First-principles data

orthorhombic Ag3Mg5Ca2 in Cmc21 | r2SCAN | ρλ along the worst axis: 24.5 ×10⁻¹⁶ Ω m²